Computed values

crystal, symmetry, system, functional, result
cubic Ra2Pt, No. 225, -, r²SCAN+rVV10, enthalpy of formation -0.5 eV per atom
tetragonal SmPtSi3(100) slab, No. 107, -, RPBE, RPBE ΔE_ads(*H) 0.09 eV; CH3 adsorption energy (RPBE) 0.75 eV; ΔE(*H) − ΔE(*CH3) (GGA-RPBE) -0.66 eV
trigonal Na2SnCl6 (disodium hexachlorostannate), No. 162, -, TASK, calculated direct–fundamental bandgap difference (TASK) 0.02 eV
monoclinic YAgS2, No. 6, -, DFT (r2SCAN), mean atomic volume 22 A^3/atom
hexagonal NiCuSi, No. 194, -, DFT (r2SCAN), magnetic moment per atom 0.0 μ_B/atom
tetragonal ThCu2GeSi(103) slab, No. 107, -, RPBE, RPBE ΔE_ads(*H) -0.15 eV; CH3 adsorption energy (RPBE) 0.66 eV; ΔE(*H) − ΔE(*CH3) (GGA-RPBE) -0.81 eV
monoclinic YCuSe2, No. 10, neutral selenium-site vacancy (V_{Se}), DFT (r2SCAN), ΔM_tot per vacancy 0.00 μB
orthorhombic Ba2Pd2H, No. 38, -, DFT (PBEsol), magnetic moment per atom 0.0 μ_B/atom